Calculated properties

HfCs$_{2}$O$_{3}$ (Cmcm, #63) was studied in G0W0 with the Bethe-Salpeter equation (from r²SCAN), where its calculated optical gap by G0W0 and the Bethe-Salpeter equation equals 5.36 eV, its energy of the lowest direct exciton by G0W0 and the Bethe-Salpeter equation equals 5.38 eV and its calculated binding energy of the exciton that the optical gap counts equals 0.80 eV.

Within G0W0 with the Wannier-Mott model (from r²SCAN), La$_{2}$Te$_{2}$S (Pnma, #62) (remark: with the binding by the Wannier-Mott model) is found to have a calculated optical gap by G0W0 and the Bethe-Salpeter equation of 0.90 eV and an energy of the lowest direct exciton by G0W0 and the Bethe-Salpeter equation of 0.90 eV.

As measured, Hf0.5Ti0.5O2 (orthorhombic, Pbcn) has an optical gap of 3.42 eV (film, as deposited, indirect allowed transition, XPS Hf:Ti 0.48:0.52, optical absorption). Within G0W0 with the Bethe-Salpeter equation (from r²SCAN), ordered Hf$_{0.5}$Ti$_{0.5}$O$_{2}$ (P2$_{1}$2$_{1}$2, #18) is found to have a calculated optical gap by G0W0 and the Bethe-Salpeter equation of 3.95 eV, an energy of the lowest direct exciton by G0W0 and the Bethe-Salpeter equation of 3.95 eV and a calculated binding energy of the exciton that the optical gap counts of 0.62 eV.

When GeO2 (P42/mnm) is measured, the optical gap is 5.35 eV (rutile, direct-allowed transition). Within G0W0 with the Bethe-Salpeter equation (from r²SCAN), rutile GeO$_{2}$ (P4$_{2}$/mnm, #136) is found to have a calculated optical gap by G0W0 and the Bethe-Salpeter equation of 4.28 eV, an energy of the lowest direct exciton by G0W0 and the Bethe-Salpeter equation of 4.28 eV and a calculated binding energy of the exciton that the optical gap counts of 0.22 eV.